First-principles data

crystal & space group & case & method & remark & highest optical phonon frequency at Γ [1/cm] \\
\hline
Hg3ZnS2Se2 & I4/mmm & - & PET-OMAD-S (machine-learned potential) & without LO-TO splitting & 241 \\
Al2AsSb & P3m1 & -1% uniaxial strain along [1-100] & PET-OMAD-S+D3(BJ) (machine-learned potential) & without LO-TO splitting & 365 \\